Calculated properties

According to DD-r²SCAN, the complex formed by N substituting for O and C substituting for O (NO–CO) in o-hafnium(IV) oxide [Pca21, orthorhombic] (in its lowest form at each charge) (remark: not checked against measurements) has a lowest principal elastic dipole moment at charge +3 and EF = Ev (positive sign: defect expands the lattice) of 2.1 eV, a middle eigenvalue of the elastic dipole tensor, charge state +3, EF at the valence band maximum (positive for lattice expansion) of 12.1 eV and a largest principal elastic dipole component, q = +3, Fermi level referenced to and set at the VBM (positive sign for lattice dilation) of 14.9 eV.

According to rev-vdW-DF2, the reaction Rh(CH2CHCHCH2)(Cp)* → Rh(CH2CHCCH2)(Cp)* + H* on Rh(211) precovered with 7.3 CO per nm² (1.78 nm² cell) (remark: this method missed its lab check on clean surfaces' barriers) has an ETS − EIS, with the adsorbed reactant as initial state of 0.82 eV and a transition-state energy relative to the gas-phase reactant of -2.29 eV.

According to PBEsol on HSE06 geometries, the complex formed by Ta substituting for Zr and N substituting for O (TaZr–NO) in m-zirconium(IV) oxide (charge +1, spin 1/2, on the O site with 3 Zr at a mean 2.09 Å, about C1 symmetry, nucleus: O with 3 Zr at 2.03 to 2.18 Å, 2.81 Å from the atom with the most spin) (remark: this charge is never the stable one) has an isotropic ¹⁷O hyperfine constant A_iso of -7.63 MHz, a ¹⁷O anisotropic HFCC A_aniso (A∥ = A_iso + 2A_aniso) of -6.39 MHz, a nuclear quadrupole coupling constant of ¹⁷O of -0.90 MHz and a site spin magnetisation (Voronoi-cell integration) of 0.040 electrons.

According to PW6B95-D3(BJ)//ωB97X-D3(BJ), the gas-phase silylation Ti(CH3)2Cp2 + SiH4 → Ti(SiH3)(CH3)2Cp + CpH (remark: not checked against measurements; part of the path wasn't followed, so the barrier may be higher) has a singlet TS enthalpy relative to isolated reactants (T = 298 K) of 189.9 kJ/mol.

At the r²SCAN on HSE06 geometries level, the complex formed by a missing O atom and Zr substituting for Y (VO–ZrY) in cubic yttrium sesquioxide (charge 0, spin 1/2, on the Y site with 6 O at a mean 2.28 Å, about C1 symmetry, nucleus: O with 4 Y at 2.23 to 2.30 Å, 4.28 Å from the atom with the most spin) shows a nuclear quadrupole coupling constant of ¹⁷O of -0.88 MHz and a site spin magnetisation (Voronoi-cell integration) of 0.042 electrons.

At the HSE06 on r²SCAN+rVV10 geometries level, hafnium-doped wurtzite Zn0.67Mg0.33O (4.17% of the cation sites) with 4.17% compensating cation vacancies (stress-free, one quasi-random Zn28Mg16Hf2O48 cell, uniform polarization reversal through the layered hexagonal structure) (remark: not checked against measurements) shows a barrier height for polarization switching of 27.9 meV per formula unit.

At the r²SCAN+rVV10 level, GaN(10-10), with one NH2 on each top Ga and one H on each top N, after replacing 4.1 NH2 per nm² by Br (0.99 nm² cell) shows a ΔV_vac relative to the unmodified surface, referenced to the bulk-like potential in the slab interior of 0.85 eV.

At the harmonic transition-state theory on rev-vdW-DF2 level, the reaction SiH4* → SiH3* + H* on Ni/Si-terminated NiSi(111) precovered with 1.9 dmap per nm² (1.54 nm² cell, dmap: 1-dimethylamino-2-propoxide) (remark: this method missed its lab check on clean surfaces' barriers; the layer has a lower arrangement that the search missed) shows a log10 of the probability of reaction per impinging gas molecule at 300 °C, provided the layer does not block it of -3.4.

At the G0W0@r²SCAN + r²SCAN+rVV10 relaxation energies level, Cd substituting for As (CdAs) in monoclinic diarsenic triselenide [P21/c, monoclinic] (on the 4e site with 3 Se neighbours at a mean 2.42 Å) (remark: a charge may not be stable; not converged with the cell's size; not checked against measurements) shows a transition level (+1/+3) above Ev of 0.14 eV.

At the r²SCAN+rVV10 level, the etch step (*Ge)(*GeH)Ge(OH)2 + HF(g) → (*GeH)GeF(OH)2 + *GeH (HF breaking the Ge-Ge back bond; once the site has reacted with 1 H2O) on Ge(110) surface with each topmost Ge atom bonded to one H atom (1.36 nm² cell) shows a μ⊥(products adsorbed) − μ⊥(initial surface) per cell, positive toward the vacuum of -0.09 e Å.

At the r2SCAN level, titanium(IV) oxide (TiO2) [P42/mnm, tetragonal] (rutile-type structure, in shear on (001) along [010], other stresses relaxed) (remark: past the first instability in r2SCAN) shows a strain perpendicular to the slip plane at a shear strain of 3.5% of 0.0 %, a strain perpendicular to the slip plane at a shear strain of 7% of -0.1 %, a strain perpendicular to the slip plane at a shear strain of 10.5% of -0.1 %, a strain perpendicular to the slip plane at a shear strain of 14% of -0.3 %, a strain perpendicular to the slip plane at a shear strain of 17.5% of -0.5 % and a strain perpendicular to the slip plane at a shear strain of 21% of -0.8 %.

According to HSE06 ΔSCF, a Si atom (bonded to 3 Si at 2.41 to 2.52 Å; 1.8 Å from the defect's centre; 8.4 Å into the Si from the interface) at a Si vacancy (charge -1; spin moment 1 μB; 7.6 Å into the Si from the interface) in a stack of SiO2/Si(001) under 1.5% biaxial tension (remark: atoms' shifts narrowly missed their lab check; one small model of the interface; the mean of any spin-split line; includes a move of the unpaired electrons, which photoemission may not show; the frozen core made Si's shifts 12% too large in test molecules) has a Si 2p core-level binding-energy shift ΔEB from the average peak position inside the pristine silicon of 0.13 eV.

At the PBEsol level, the band of the symmetric C-H stretch of CH3 bonded to Si (one mode per cell) at the reacting site before the step SiMe3* → SiMe2* + Me* (earlier: SiMe3(NMe2) dissociates at its bond to NMe2) on clean Ru(0001) surface (1.0 nm² cell) (remark: not checked against measurements) shows an IR intensity per cell with the field normal to the surface of 11 km/mol.

At the HSE06 at r²SCAN's lattice level, the complex formed by the H interstitial and a missing O atom (H_i–v_O) in red copper oxide (Cu2O) [Pn-3m, cubic] (charge -1, C2v symmetry, local vibrational mode: the 2nd highest of 2) shows a harmonic vibrational frequency (72-site supercell, single k-point) of 1094 cm⁻¹.

According to ωB97M-V/SMD//B3LYP-D4, the second intermediate of the Si(NH2)2(OH)–NHSiH3 cluster (modelling silicon nitride) during acid hydrolysis of its Si–N bond with H3O⁺ in water (2 further explicit waters, etchant at 1 mol/L, associative path; at this point: adduct) has a Wiberg index of the scissile Si–N bond to the leaving group of 0.71, an intrinsic atomic orbital (IAO) charge on the Si center of 1.80 e and a net atomic charge of the leaving N from IAO population analysis of -1.18 e.

According to r2SCAN, an O atom (bonded to 2 In and 2 Zn; 3.54 Å from the defect) at an O vacancy with one H 3.4 Å away (charge -1; as H on metal; the missing O was bonded to 3 In and 1 Zn; the metals nearest to the vacant site are In at 1.7 Å, In at 2.0 Å, In at 2.4 Å, In at 2.5 Å and Zn at 3.7 Å) in amorphous indium-zinc oxide (5:1 In:Zn) (remark: such values missed their lab check; a learned potential made the glass; the structure isn't a minimum in HSE06; it may ionize in a larger cell; metals trap two of the electrons, and in HSE06 such forms are almost never as stable as charge +1) has a ¹⁷O quadrupolar coupling constant C_Q of -2.12 MHz and a η (EFG) of 0.87.